First-principles data

Q: What does r²SCAN+U give for Li4Fe3Cr3Nb2O16 in Cm, No. 8 (remark: the magnetic order is undecided)?
A: The maximum local magnetic moment is 3.92 μB, the magnetic polarization J is 0.32 T and the energy by which FM order is favored over the best competing order is -43 meV per magnetic atom.

Q: What does r²SCAN, against HSE06's band edges give for Na on Lu's site in M'-LuTaO4 in P2/c?
A: The acceptor ionization energy ΔE_A from the valence band edge is 1.12 eV and the deepest defect level measured from the nearest band edge is 1.12 eV.